Simulation summary

formula; symmetry; case; method; energy relative to the unstrained cell [meV/atom]; mean in-plane stress, positive in tension [GPa]
MnAlSn; Pnma; +0.8% (001) biaxial strain; DFT-r2SCAN; 1.067; 1.386
Mg2ZnCdTe4; Pm; +2.4% biaxial strain in the (001) plane, other dimensions held; AM05; 9.577; 1.815